Relaxed structures from a DFT study of Zr substituting for Hf at the (110) twin boundary in monoclinic HfO2

They can include metastable forms and reference structures, such as a clean host or a free molecule. Learned potentials proposed many of the starting structures, and made any amorphous part.

A periodic cell (Hf107O216Zr), relaxed in r2SCAN:
324
Lattice="9.7484 7.2311 0 -6.1364 7.2311 0 0 0 32.7046" pbc="T T T"
O 0.628 4.595 1.22
O 5.923 4.595 1.22
O 5.082 11.826 1.22
Hf 1.674 2.91 1.495
Hf 0.833 10.142 1.494
Hf 6.128 10.142 1.494
O -1.978 4.317 1.566
O 3.317 4.317 1.566
O -2.406 7.938 1.585
O 2.889 7.938 1.585
O 8.184 7.938 1.585
O 2.475 11.548 1.566
Hf -4.045 6.528 1.653
Hf 1.25 6.528 1.653
Hf 6.544 6.528 1.653
O 1.044 0.98 1.929
O 0.202 8.211 1.929
O 5.497 8.211 1.929
O -0.244 6.089 3.29
O 5.051 6.088 3.29
O -2.904 6.151 3.313
O 2.391 6.15 3.313
O 7.686 6.15 3.313
O 4.209 13.32 3.29
Hf -1.4 7.853 3.399
Hf 3.895 7.853 3.399
Hf 9.19 7.853 3.399
O 2.191 3.068 3.456
O 1.349 10.299 3.455
O 6.644 10.299 3.455
Hf -1.511 4.421 3.621
Hf 3.783 4.421 3.621
Hf 2.942 11.652 3.621
O -0.426 2.696 3.659
O -1.267 9.928 3.659
O 4.028 9.928 3.659
O 1.047 0.878 4.807
O 0.205 8.109 4.807
O 5.5 8.109 4.807
Hf -4.11 6.357 5.027
Hf 1.185 6.357 5.027
Hf 6.479 6.357 5.027
Hf 1.152 2.889 5.19
O -2.412 7.654 5.231
O 2.883 7.653 5.231
O 8.178 7.653 5.231
Hf 0.311 10.12 5.19
Hf 5.606 10.12 5.19
O -2.692 4.606 5.416
O -0.061 4.622 5.378
O 2.603 4.606 5.417
O 5.233 4.622 5.378
O 1.762 11.837 5.416
O 4.392 11.853 5.378
O 2.418 2.474 6.84
O 1.577 9.705 6.84
O 6.872 9.705 6.84
O -0.23 2.426 6.874
O -1.072 9.657 6.873
O 4.223 9.657 6.873
O -4.022 6.72 7.029
O 1.272 6.72 7.029
O 6.567 6.72 7.029
Hf -1.436 4.191 7.09
Hf 3.859 4.191 7.091
Hf 3.018 11.422 7.09
Hf -2.33 7.982 7.254
Hf 2.965 7.982 7.254
Hf 8.26 7.982 7.254
O -1.382 6.202 7.519
O 3.913 6.202 7.52
O 3.071 13.433 7.519
O 0.282 4.439 8.337
O 5.577 4.439 8.336
O 4.735 11.67 8.337
Hf 1.212 2.652 8.61
Hf 0.37 9.883 8.609
Hf 5.665 9.882 8.609
Hf -4.98 6.445 8.803
Hf 0.315 6.445 8.803
Hf 5.61 6.445 8.803
O -2.363 3.887 8.88
O 2.931 3.887 8.881
O 2.09 11.118 8.88
O -0.058 0.98 9.004
O -3.548 8.166 9.046
O -0.899 8.211 9.004
O 1.747 8.166 9.046
O 4.396 8.211 9.004
O 7.042 8.166 9.046
O -3.71 6.008 10.453
O -1.063 5.964 10.497
O 1.585 6.008 10.455
O 4.232 5.963 10.498
O 6.88 6.008 10.454
O 3.39 13.195 10.497
O 1.242 3.056 10.622
O 0.401 10.287 10.621
O 5.696 10.287 10.621
Hf -2.278 7.73 10.697
Hf 3.017 7.729 10.697
Hf 8.312 7.73 10.697
Hf -2.332 4.292 10.891
Hf 2.962 4.292 10.893
Hf 2.121 11.523 10.892
O -1.402 2.505 11.162
O -2.244 9.736 11.164
O 3.051 9.735 11.163
O 0.258 0.741 11.985
O -0.583 7.972 11.985
O 4.713 7.972 11.984
Hf -4.928 6.193 12.245
Hf 0.368 6.193 12.247
Hf 5.662 6.192 12.246
Hf 0.313 2.753 12.412
Hf -0.527 9.984 12.411
Hf 4.768 9.983 12.411
O -3.238 7.457 12.469
O 2.058 7.457 12.471
O 7.352 7.456 12.47
O -0.891 4.519 12.628
O 4.403 4.518 12.629
O 3.563 11.747 12.626
O -3.539 4.47 12.659
O 1.755 4.471 12.662
O 0.914 11.7 12.66
O -1.068 2.325 14.119
O 1.575 2.341 14.084
O -1.9 9.557 14.125
O 0.729 9.571 14.086
O 3.394 9.554 14.123
O 6.021 9.571 14.087
Hf -2.278 4.058 14.31
Hf 3.02 4.055 14.313
O -4.843 6.514 14.268
O 0.453 6.519 14.271
O 5.747 6.516 14.27
Hf 2.179 11.284 14.311
Hf -3.146 7.818 14.471
Hf 2.15 7.817 14.472
Hf 7.444 7.813 14.471
O -2.163 6.07 14.688
O 3.132 6.066 14.692
O 2.291 13.293 14.687
Zr 0.384 2.527 15.893
O 4.596 4.246 15.856
O -0.704 4.257 15.854
Hf -0.447 9.757 15.884
Hf 4.847 9.753 15.884
O 3.753 11.473 15.855
O 1.14 11.113 16.047
O 6.433 11.115 16.046
O 1.984 3.889 16.052
Hf -0.563 6.331 16.103
Hf 4.733 6.323 16.104
Hf 3.894 13.548 16.102
O -4.349 8.01 16.181
O 0.944 8.027 16.183
O 6.238 8.024 16.183
O -1.717 8.09 16.209
O 3.579 8.087 16.209
O 8.868 8.072 16.205
O -2.167 5.969 17.572
O 3.13 5.969 17.575
O 2.287 13.196 17.573
Hf -3.213 7.654 17.846
Hf 2.084 7.653 17.846
Hf 7.38 7.651 17.844
O -4.857 6.247 17.922
O 5.736 6.249 17.919
O 0.438 6.254 17.919
O 0.04 9.848 17.94
O 5.335 9.848 17.94
O 0.899 2.605 17.955
Hf -2.779 4.033 18.004
Hf 2.523 4.031 18.009
Hf 1.675 11.262 18.005
O -1.719 2.352 18.265
O -2.563 9.579 18.28
O 2.726 9.58 18.28
O -1.286 4.472 19.641
O 4.01 4.473 19.643
O 3.167 11.703 19.643
O 1.374 4.415 19.664
O 0.532 11.642 19.664
O 5.827 11.642 19.664
Hf -0.129 2.708 19.756
O -3.72 7.491 19.809
O 1.575 7.492 19.808
O 6.87 7.494 19.806
Hf -0.97 9.938 19.753
Hf 4.324 9.939 19.752
O -0.262 0.635 20.018
Hf -0.02 6.141 19.974
Hf 5.276 6.142 19.974
O -1.101 7.867 20.021
O 4.193 7.866 20.018
Hf 4.433 13.372 19.974
O -1.739 2.452 21.157
O -2.58 9.684 21.159
O 2.716 9.683 21.16
Hf -2.717 4.205 21.38
Hf 2.579 4.205 21.381
Hf 1.738 11.435 21.38
Hf -2.684 7.673 21.543
Hf 2.611 7.673 21.544
Hf 7.905 7.673 21.543
O 0.879 2.912 21.585
O 0.038 10.142 21.585
O 5.332 10.142 21.585
O -1.471 5.938 21.731
O 3.824 5.938 21.732
O 2.982 13.17 21.732
O -4.135 5.954 21.77
O 1.16 5.955 21.771
O 6.455 5.956 21.769
O -0.461 0.905 23.226
O -3.952 8.088 23.193
O -1.302 8.136 23.227
O 1.344 8.088 23.194
O 3.993 8.136 23.227
O 6.638 8.088 23.193
O -2.804 3.839 23.382
O 2.49 3.84 23.382
Hf -5.392 6.371 23.443
Hf -0.097 6.371 23.444
Hf 5.198 6.371 23.444
O 1.649 11.072 23.382
Hf 0.797 2.58 23.609
Hf -0.044 9.811 23.608
Hf 5.251 9.811 23.608
O -0.15 4.36 23.875
O 5.145 4.36 23.874
O 4.304 11.591 23.875
O -1.816 6.122 24.689
O 3.479 6.123 24.69
O 2.638 13.354 24.689
Hf -2.745 7.91 24.962
Hf 2.55 7.91 24.963
Hf 7.845 7.91 24.962
Hf -1.849 4.116 25.157
Hf 3.446 4.117 25.157
O -4.466 6.676 25.234
O 0.829 6.675 25.234
O 6.124 6.675 25.234
Hf 2.605 11.348 25.157
O -0.634 2.35 25.357
O 2.013 2.396 25.4
O -1.476 9.581 25.357
O 1.172 9.627 25.4
O 3.819 9.581 25.357
O 6.467 9.627 25.4
O -3.12 4.553 26.808
O 2.175 4.553 26.808
O 1.334 11.784 26.808
O -0.472 4.598 26.851
O 4.823 4.598 26.851
O 3.982 11.829 26.851
O -2.777 7.505 26.974
O 2.518 7.505 26.975
O 7.813 7.505 26.975
Hf 0.743 2.832 27.051
Hf -0.099 10.063 27.051
Hf 5.196 10.063 27.051
Hf -4.497 6.269 27.245
Hf 0.797 6.269 27.245
Hf 6.092 6.269 27.245
O 0.71 0.826 27.518
O -0.132 8.057 27.518
O 5.163 8.057 27.518
O -0.954 2.589 28.337
O -1.795 9.82 28.337
O 3.499 9.82 28.336
Hf -1.903 4.368 28.6
Hf 3.392 4.368 28.6
Hf 2.55 11.6 28.6
O 1.7 3.106 28.825
Hf -1.85 7.809 28.765
Hf 3.445 7.809 28.765
Hf 8.74 7.808 28.765
O 0.859 10.337 28.825
O 6.154 10.337 28.825
O -0.645 6.043 28.981
O 4.65 6.043 28.981
O -3.291 6.091 29.014
O 2.003 6.091 29.014
O 7.298 6.091 29.014
O 3.808 13.275 28.981
O -3.106 8.222 30.439
O 2.188 8.222 30.439
O 7.483 8.222 30.439
O 0.365 1.006 30.477
O -0.476 8.238 30.477
O 4.819 8.238 30.477
O -1.988 4.042 30.624
O 3.307 4.042 30.624
O 2.466 11.273 30.624
Hf -4.557 6.506 30.665
Hf 0.738 6.505 30.665
Hf 6.033 6.506 30.665
Hf 1.61 2.744 30.826
Hf 0.768 9.975 30.826
Hf 6.063 9.975 30.826
O 0.629 4.495 31.045
O 5.923 4.495 31.045
O 5.082 11.726 31.045
O -0.838 6.315 32.203
O 4.457 6.315 32.203
Hf -1.928 8.037 32.236
Hf 3.367 8.037 32.236
Hf 8.662 8.037 32.236
O 3.616 13.546 32.203
O -3.517 6.681 32.399
O 1.778 6.681 32.399
O 7.073 6.681 32.399
O 2.816 2.536 32.538
Hf -0.974 4.239 32.456
Hf 4.32 4.239 32.456
O 1.974 9.767 32.538
O 7.269 9.767 32.538
Hf 3.479 11.47 32.456
O 0.18 2.474 32.563
O -0.661 9.705 32.563
O 4.634 9.706 32.563

A periodic cell (Hf107O216Zr), relaxed in r2SCAN:
324
Lattice="9.7484 7.2311 0 -6.1364 7.2311 0 0 0 32.7046" pbc="T T T"
O -2.274 8.081 0.012
O 3.021 8.081 0.012
O 8.316 8.081 0.012
Hf -3.912 6.669 0.079
Hf 1.383 6.669 0.079
Hf 6.678 6.669 0.079
O 1.176 1.121 0.354
O 0.335 8.352 0.354
O 5.63 8.352 0.354
O -0.11 6.228 1.716
O 5.185 6.228 1.716
O -2.77 6.29 1.738
O 2.525 6.29 1.738
O 7.82 6.29 1.738
O 4.343 13.459 1.716
Hf -0.425 0.762 1.826
Hf -1.266 7.993 1.826
Hf 4.029 7.993 1.825
O 2.322 3.211 1.881
O 1.48 10.442 1.881
O 6.775 10.441 1.881
Hf -1.378 4.561 2.048
Hf 3.917 4.561 2.048
Hf 3.075 11.792 2.048
O -0.295 2.835 2.089
O -1.137 10.066 2.089
O 4.158 10.066 2.089
O 1.181 1.018 3.233
O 0.34 8.249 3.232
O 5.635 8.249 3.232
Hf -3.977 6.497 3.453
Hf 1.318 6.497 3.453
Hf 6.613 6.497 3.453
Hf 1.285 3.029 3.616
Hf 0.443 10.26 3.616
Hf 5.738 10.26 3.616
O -2.277 7.791 3.658
O 3.018 7.791 3.658
O 8.313 7.791 3.658
O -2.559 4.746 3.843
O 2.736 4.746 3.843
O 0.071 4.763 3.805
O 5.366 4.763 3.805
O 1.894 11.977 3.843
O 4.525 11.994 3.805
O -0.097 2.565 5.3
O 2.552 2.613 5.267
O -0.939 9.796 5.3
O 1.71 9.844 5.266
O 4.356 9.796 5.3
O 7.005 9.844 5.266
Hf -1.303 4.331 5.517
Hf 3.992 4.331 5.517
O -3.891 6.861 5.455
O 1.405 6.861 5.454
O 6.699 6.861 5.455
Hf 3.151 11.562 5.517
Hf -2.198 8.122 5.681
Hf 3.098 8.122 5.68
Hf 8.393 8.121 5.681
O -1.25 6.341 5.947
O 4.045 6.341 5.948
O 3.203 13.572 5.947
O 0.416 4.579 6.762
O 5.71 4.579 6.763
O 4.869 11.81 6.763
Hf 1.344 2.791 7.036
Hf 0.503 10.022 7.036
Hf 5.798 10.022 7.035
Hf -4.847 6.585 7.23
Hf 0.448 6.585 7.228
Hf 5.743 6.584 7.23
O -2.23 4.026 7.307
O 3.065 4.026 7.307
O 2.223 11.257 7.307
O 0.075 1.12 7.431
O -0.766 8.351 7.43
O 4.529 8.351 7.43
O -3.415 8.306 7.473
O 1.881 8.306 7.473
O 7.175 8.305 7.473
O -3.577 6.147 8.881
O -0.93 6.103 8.924
O 1.719 6.148 8.88
O 4.365 6.103 8.925
O 7.013 6.148 8.881
O 3.523 13.334 8.924
O 1.375 3.196 9.048
O 0.534 10.426 9.048
O 5.829 10.426 9.047
Hf -2.145 7.869 9.124
Hf 3.151 7.87 9.123
Hf 8.445 7.869 9.124
Hf -2.199 4.431 9.319
Hf 3.096 4.431 9.319
Hf 2.254 11.663 9.319
O -1.269 2.644 9.591
O -2.111 9.875 9.591
O 3.185 9.876 9.59
O 0.392 0.88 10.411
O -0.449 8.111 10.411
O 4.846 8.112 10.412
Hf -4.795 6.332 10.674
Hf 0.502 6.332 10.668
Hf 5.795 6.332 10.673
Hf 0.447 2.892 10.838
Hf -0.394 10.123 10.838
Hf 4.901 10.124 10.837
O -3.105 7.597 10.897
O 2.192 7.598 10.895
O 7.485 7.596 10.898
O -3.407 4.608 11.086
O 1.889 4.609 11.087
O -0.757 4.657 11.055
O 4.537 4.657 11.055
O 1.047 11.84 11.087
O 3.695 11.888 11.055
O -0.927 2.461 12.548
O 1.704 2.48 12.515
O 0.861 9.711 12.514
O 6.156 9.711 12.515
O -1.769 9.696 12.551
O 3.527 9.696 12.552
Hf -2.144 4.192 12.739
Hf 3.153 4.195 12.74
O -4.71 6.655 12.698
O 0.591 6.66 12.69
O 5.881 6.655 12.698
Hf 2.311 11.427 12.739
Hf -3.011 7.954 12.899
Hf 2.286 7.958 12.897
Hf 7.577 7.955 12.898
O -2.033 6.203 13.11
O 3.266 6.207 13.117
O 2.424 13.437 13.117
Hf 0.527 2.658 14.31
O -0.585 4.367 14.291
O 4.72 4.382 14.287
Hf -0.316 9.895 14.311
Hf 4.978 9.895 14.312
O 3.879 11.614 14.286
O -3.192 4.03 14.473
O 2.101 4.033 14.472
Zr -0.418 6.456 14.532
Hf 4.867 6.462 14.53
O 1.265 11.259 14.472
Hf 4.024 13.691 14.53
O -0.743 0.994 14.636
O -4.22 8.163 14.608
O -1.588 8.229 14.636
O 1.085 8.174 14.612
O 3.715 8.226 14.636
O 6.371 8.166 14.61
O -2.039 6.11 16.014
O 3.261 6.109 15.999
O 2.418 13.34 15.998
O -4.726 6.394 16.348
O 5.868 6.389 16.346
Hf -3.081 7.795 16.273
Hf 2.221 7.796 16.276
Hf 7.511 7.793 16.272
O 1.014 2.755 16.365
Hf -2.646 4.172 16.429
Hf 2.649 4.173 16.429
O 0.578 6.393 16.357
O 0.169 9.99 16.365
O 5.466 9.988 16.366
Hf 1.806 11.406 16.429
O -1.596 2.489 16.707
O -2.438 9.722 16.707
O 2.857 9.724 16.706
O -3.788 4.552 18.089
O -1.152 4.613 18.071
O 1.508 4.552 18.09
O 4.142 4.614 18.069
O 0.665 11.783 18.09
O 3.3 11.846 18.069
Hf 0.003 2.848 18.178
O -3.589 7.636 18.236
O 1.706 7.637 18.238
O 7.002 7.633 18.235
Hf -0.839 10.08 18.179
Hf 4.456 10.081 18.178
O -0.129 0.775 18.444
Hf -5.182 6.282 18.402
Hf 0.113 6.282 18.408
Hf 5.408 6.282 18.401
O -0.97 8.007 18.446
O 4.324 8.007 18.44
O -1.603 2.593 19.586
O -2.445 9.825 19.587
O 2.852 9.825 19.587
Hf -2.582 4.345 19.805
Hf 2.713 4.345 19.806
Hf 1.871 11.577 19.806
O 1.013 3.052 20.011
Hf -2.55 7.814 19.97
Hf 2.746 7.815 19.97
Hf 8.04 7.814 19.969
O 0.172 10.283 20.011
O 5.467 10.282 20.01
O -4 6.095 20.196
O -1.336 6.08 20.16
O 1.295 6.096 20.198
O 3.959 6.08 20.158
O 6.589 6.096 20.196
O 3.117 13.311 20.159
O -3.816 8.229 21.62
O 1.479 8.229 21.62
O 6.774 8.229 21.62
O -0.326 1.046 21.653
O -1.167 8.277 21.654
O 4.128 8.277 21.654
O -2.669 3.981 21.808
O 2.626 3.981 21.808
O 1.784 11.213 21.808
Hf -5.257 6.511 21.87
Hf 0.038 6.512 21.872
Hf 5.333 6.511 21.87
Hf 0.933 2.721 22.034
Hf 0.091 9.952 22.034
Hf 5.386 9.952 22.033
O -0.015 4.501 22.301
O 5.28 4.501 22.3
O 4.439 11.732 22.3
O -1.68 6.264 23.117
O 3.615 6.264 23.116
O 2.773 13.495 23.116
Hf -2.61 8.051 23.389
Hf 2.686 8.052 23.389
Hf 7.98 8.051 23.389
Hf -1.713 4.257 23.583
Hf 3.581 4.258 23.583
Hf 2.74 11.489 23.583
O -4.33 6.816 23.66
O 0.965 6.816 23.661
O 6.26 6.816 23.66
O -0.499 2.491 23.784
O 2.149 2.537 23.826
O -1.341 9.722 23.784
O 3.955 9.722 23.784
O 1.308 9.768 23.826
O 6.603 9.768 23.826
O -2.983 4.694 25.234
O 2.312 4.694 25.234
O 1.47 11.925 25.234
O -0.335 4.739 25.277
O 4.96 4.739 25.277
O 4.118 11.97 25.277
O -2.641 7.647 25.401
O 2.654 7.646 25.401
O 7.949 7.646 25.401
Hf 0.879 2.973 25.477
Hf 0.037 10.204 25.477
Hf 5.332 10.204 25.477
Hf -4.361 6.41 25.672
Hf 0.934 6.41 25.672
Hf 6.229 6.41 25.672
O 0.845 0.966 25.944
O 0.004 8.197 25.944
O 5.299 8.197 25.944
O -0.817 2.73 26.764
O -1.658 9.961 26.764
O 3.637 9.961 26.764
Hf -1.767 4.509 27.026
Hf 3.528 4.509 27.026
Hf 2.687 11.741 27.026
Hf -1.714 7.95 27.191
Hf 3.581 7.949 27.191
Hf 8.876 7.949 27.191
O 1.838 3.246 27.25
O 0.996 10.477 27.25
O 6.291 10.477 27.25
O -3.155 6.232 27.44
O -0.509 6.184 27.407
O 2.14 6.232 27.44
O 4.786 6.184 27.407
O 7.435 6.232 27.44
O 3.944 13.416 27.407
O 0.502 1.147 28.904
O -2.969 8.362 28.866
O -0.339 8.378 28.904
O 2.325 8.363 28.866
O 4.956 8.378 28.904
O 7.62 8.363 28.866
O -1.852 4.184 29.05
O 3.443 4.184 29.05
Hf -4.42 6.646 29.091
Hf 0.874 6.646 29.091
Hf 6.17 6.646 29.091
O 2.602 11.415 29.05
Hf 1.746 2.885 29.252
Hf 0.905 10.116 29.252
Hf 6.199 10.116 29.252
O 0.764 4.635 29.47
O 6.059 4.635 29.47
O 5.218 11.867 29.47
O -0.699 6.456 30.632
O 4.595 6.456 30.632
O 3.754 13.687 30.632
Hf -1.792 8.178 30.663
Hf 3.503 8.178 30.663
Hf 8.798 8.178 30.663
O -3.379 6.82 30.825
O 1.916 6.82 30.825
O 7.211 6.82 30.825
Hf -0.838 4.379 30.882
Hf 4.457 4.379 30.882
Hf 3.616 11.611 30.882
O 0.317 2.615 30.988
O 2.953 2.676 30.963
O -0.524 9.846 30.988
O 4.77 9.846 30.988
O 2.111 9.907 30.963
O 7.406 9.907 30.963
O 0.766 4.735 32.35
O 6.061 4.735 32.35
O 5.22 11.966 32.35
Hf 1.812 3.05 32.624
Hf 0.97 10.281 32.624
Hf 6.265 10.281 32.624
O -1.84 4.454 32.698
O 3.455 4.454 32.698
O 2.613 11.685 32.698

A periodic cell (Hf107O216Zr), relaxed in r2SCAN:
324
Lattice="9.7484 7.2311 0 -6.1364 7.2311 0 0 0 32.7046" pbc="T T T"
O -2.269 8.08 0.01
O 3.026 8.08 0.01
O 8.321 8.08 0.01
Hf -3.91 6.671 0.079
Hf 1.385 6.671 0.079
Hf 6.68 6.671 0.079
O 1.18 1.123 0.354
O 0.338 8.354 0.354
O 5.633 8.354 0.354
O -0.108 6.232 1.716
O 5.186 6.232 1.716
O -2.768 6.294 1.739
O 2.527 6.294 1.739
O 7.822 6.294 1.739
O 4.345 13.463 1.716
Hf -0.422 0.766 1.824
Hf -1.264 7.997 1.824
Hf 4.031 7.997 1.824
O 2.327 3.211 1.881
O 1.486 10.442 1.881
O 6.781 10.442 1.881
Hf -1.376 4.565 2.046
Hf 3.919 4.565 2.046
Hf 3.077 11.796 2.046
O -0.29 2.84 2.083
O -1.131 10.071 2.083
O 4.164 10.071 2.083
O 1.182 1.022 3.233
O 0.34 8.253 3.233
O 5.635 8.253 3.233
Hf -3.975 6.501 3.452
Hf 1.32 6.501 3.453
Hf 6.615 6.501 3.453
Hf 1.288 3.032 3.615
Hf 0.447 10.263 3.615
Hf 5.742 10.263 3.615
O -2.276 7.797 3.656
O 3.019 7.797 3.656
O 8.314 7.797 3.656
O -2.556 4.75 3.841
O 2.739 4.749 3.841
O 0.074 4.765 3.803
O 5.369 4.765 3.803
O 1.897 11.98 3.841
O 4.528 11.996 3.803
O -0.095 2.569 5.299
O 2.554 2.617 5.265
O -0.936 9.8 5.299
O 1.713 9.849 5.265
O 4.359 9.8 5.298
O 7.008 9.848 5.266
Hf -1.3 4.335 5.516
Hf 3.995 4.335 5.516
O -3.887 6.864 5.454
O 1.408 6.864 5.454
O 6.703 6.864 5.455
Hf 3.154 11.566 5.516
Hf -2.194 8.126 5.678
Hf 3.101 8.126 5.679
Hf 8.395 8.126 5.68
O -1.246 6.346 5.945
O 4.049 6.346 5.944
O 3.207 13.577 5.945
O 0.418 4.583 6.762
O 5.713 4.583 6.762
O 4.872 11.813 6.761
Hf 1.347 2.795 7.035
Hf 0.506 10.027 7.034
Hf 5.801 10.026 7.034
Hf -4.844 6.588 7.228
Hf 0.452 6.589 7.228
Hf 5.746 6.589 7.229
O -2.227 4.03 7.306
O 3.068 4.03 7.305
O 2.226 11.262 7.306
O 0.078 1.124 7.429
O -0.763 8.355 7.429
O 4.531 8.355 7.429
O -3.411 8.31 7.471
O 1.883 8.31 7.471
O 7.178 8.31 7.472
O -3.574 6.149 8.876
O -0.926 6.108 8.924
O 4.368 6.108 8.922
O 1.721 6.153 8.88
O 7.016 6.152 8.88
O 3.526 13.338 8.923
O 1.379 3.2 9.047
O 0.537 10.43 9.047
O 5.831 10.431 9.046
Hf -2.14 7.874 9.118
Hf 3.153 7.873 9.123
Hf 8.448 7.874 9.124
Hf -2.197 4.436 9.317
Hf 3.099 4.437 9.318
Hf 2.256 11.667 9.318
O -1.268 2.648 9.59
O -2.108 9.879 9.591
O 3.187 9.879 9.589
O 0.395 0.885 10.41
O -0.45 8.116 10.415
O 4.849 8.116 10.409
Hf -4.794 6.334 10.671
Hf 0.504 6.337 10.673
Hf 5.798 6.337 10.673
Hf 0.451 2.898 10.836
Hf -0.391 10.13 10.837
Hf 4.904 10.127 10.836
O -3.106 7.596 10.888
O 2.194 7.601 10.897
O 7.49 7.599 10.898
O -3.403 4.612 11.086
O 1.893 4.618 11.084
O -0.754 4.661 11.054
O 4.54 4.664 11.051
O 1.05 11.844 11.087
O 3.697 11.891 11.052
O -0.925 2.464 12.549
O 1.701 2.498 12.514
O 0.867 9.714 12.513
O 3.531 9.698 12.55
O 6.16 9.712 12.512
O -1.757 9.715 12.554
Hf -2.138 4.191 12.737
Hf 3.155 4.205 12.74
O -4.713 6.651 12.695
O 0.588 6.662 12.698
O 5.882 6.662 12.697
Hf 2.316 11.43 12.738
Zr -3.002 7.957 12.896
Hf 2.285 7.963 12.899
Hf 7.58 7.959 12.899
O -2.023 6.2 13.12
O 3.267 6.213 13.119
O 2.423 13.439 13.12
Hf 0.528 2.667 14.31
O -0.564 4.386 14.281
O 4.73 4.392 14.286
Hf -0.313 9.902 14.31
Hf 4.981 9.898 14.309
O 3.889 11.619 14.28
O -3.179 4.023 14.472
O 2.116 4.028 14.474
Hf -0.422 6.463 14.533
Hf 4.869 6.467 14.531
O 1.275 11.257 14.473
Hf 4.027 13.696 14.53
O -0.74 0.999 14.636
O -4.221 8.167 14.615
O -1.573 8.23 14.644
O 1.08 8.169 14.612
O 3.714 8.232 14.637
O 6.373 8.169 14.612
O -2.028 6.109 15.997
O 3.267 6.112 16.001
O 2.425 13.342 15.999
O -4.715 6.385 16.345
O 0.58 6.387 16.346
O 5.874 6.389 16.345
Hf -3.074 7.794 16.274
Hf 2.221 7.796 16.273
Hf 7.515 7.795 16.273
O 1.007 2.767 16.364
Hf -2.649 4.176 16.431
Hf 2.647 4.178 16.432
O 0.166 9.998 16.365
O 5.46 9.997 16.364
Hf 1.805 11.408 16.432
O -1.601 2.493 16.707
O -2.443 9.724 16.707
O 2.852 9.725 16.708
O -3.791 4.553 18.092
O -1.155 4.616 18.069
O 1.505 4.555 18.092
O 4.14 4.616 18.069
O 0.663 11.786 18.092
O 3.298 11.847 18.069
Hf 0 2.851 18.177
O -3.591 7.636 18.234
O 1.703 7.638 18.235
O 6.999 7.637 18.234
Hf -0.842 10.082 18.178
Hf 4.453 10.082 18.178
O -0.132 0.777 18.437
Hf -5.183 6.283 18.399
Hf 0.112 6.283 18.4
Hf 5.407 6.284 18.399
O -0.975 8.007 18.437
O 4.32 8.008 18.438
O -1.605 2.595 19.586
O -2.447 9.826 19.586
O 2.849 9.826 19.587
Hf -2.584 4.346 19.806
Hf 2.711 4.347 19.806
Hf 1.869 11.578 19.806
O 1.012 3.051 20.009
Hf -2.553 7.815 19.968
Hf 2.742 7.816 19.968
Hf 8.037 7.816 19.968
O 0.17 10.282 20.01
O 5.465 10.282 20.01
O -4.003 6.098 20.195
O -1.339 6.082 20.157
O 1.292 6.098 20.195
O 3.956 6.082 20.157
O 6.586 6.098 20.195
O 3.114 13.313 20.157
O -3.819 8.23 21.619
O 1.476 8.23 21.619
O 6.771 8.23 21.619
O -0.329 1.047 21.652
O -1.17 8.278 21.652
O 4.125 8.278 21.653
O -2.673 3.984 21.808
O 2.622 3.983 21.808
O 1.78 11.215 21.808
Hf -5.26 6.513 21.869
Hf 0.035 6.513 21.869
Hf 5.33 6.513 21.869
Hf 0.929 2.722 22.033
Hf 0.088 9.953 22.033
Hf 5.383 9.953 22.033
O -0.019 4.502 22.299
O 5.276 4.502 22.298
O 4.435 11.733 22.298
O -1.683 6.265 23.115
O 3.612 6.265 23.115
O 2.77 13.496 23.115
Hf -2.613 8.053 23.388
Hf 2.682 8.053 23.388
Hf 7.977 8.053 23.388
Hf -1.716 4.259 23.582
Hf 3.579 4.259 23.582
Hf 2.737 11.49 23.582
O -4.333 6.817 23.659
O 0.962 6.817 23.659
O 6.257 6.817 23.659
O -0.502 2.493 23.782
O 2.146 2.538 23.825
O -1.343 9.724 23.782
O 3.951 9.724 23.782
O 1.305 9.769 23.825
O 6.6 9.769 23.825
O -2.987 4.695 25.233
O 2.308 4.696 25.233
O 1.467 11.927 25.233
O -0.339 4.741 25.276
O 4.956 4.741 25.276
O 4.115 11.972 25.276
O -2.644 7.647 25.4
O 2.651 7.647 25.4
O 7.946 7.647 25.4
Hf 0.876 2.974 25.476
Hf 0.034 10.205 25.476
Hf 5.329 10.205 25.476
Hf -4.364 6.412 25.671
Hf 0.931 6.412 25.671
Hf 6.226 6.412 25.671
O 0.843 0.968 25.943
O 0.001 8.199 25.943
O 5.296 8.199 25.943
O -0.821 2.731 26.761
O -1.662 9.962 26.761
O 3.633 9.963 26.761
Hf -1.77 4.511 27.025
Hf 3.525 4.511 27.025
Hf 2.684 11.742 27.025
Hf -1.717 7.951 27.189
Hf 3.578 7.951 27.189
Hf 8.873 7.951 27.189
O 1.833 3.249 27.25
O 0.992 10.48 27.25
O 6.287 10.48 27.25
O -3.158 6.234 27.439
O -0.512 6.186 27.406
O 2.137 6.234 27.44
O 4.783 6.186 27.406
O 7.432 6.234 27.439
O 3.942 13.417 27.406
O 0.499 1.15 28.902
O -2.973 8.365 28.864
O -0.343 8.381 28.902
O 2.322 8.365 28.864
O 4.952 8.381 28.902
O 7.617 8.365 28.864
O -1.853 4.184 29.049
O 3.442 4.184 29.049
O 2.6 11.415 29.049
Hf -4.424 6.648 29.09
Hf 0.871 6.648 29.09
Hf 6.166 6.648 29.09
Hf 1.744 2.887 29.251
Hf 0.902 10.118 29.251
Hf 6.197 10.118 29.251
O 0.763 4.638 29.471
O 6.058 4.638 29.471
O 5.217 11.869 29.471
O -0.705 6.457 30.627
O 4.59 6.457 30.626
O 3.748 13.688 30.627
Hf -1.794 8.181 30.66
Hf 3.501 8.181 30.66
Hf 8.796 8.181 30.66
O -3.384 6.825 30.824
O 1.911 6.825 30.824
O 7.206 6.825 30.824
Hf -0.84 4.382 30.881
Hf 4.454 4.382 30.881
Hf 3.613 11.613 30.881
O 0.315 2.617 30.988
O 2.95 2.679 30.964
O -0.527 9.848 30.988
O 4.768 9.848 30.988
O 2.109 9.91 30.964
O 7.404 9.91 30.964
O 0.762 4.738 32.35
O 6.057 4.738 32.35
O 5.216 11.97 32.35
Hf 1.808 3.054 32.624
Hf 0.967 10.285 32.624
Hf 6.262 10.285 32.624
O -1.845 4.461 32.696
O 3.45 4.461 32.696
O 2.608 11.692 32.696
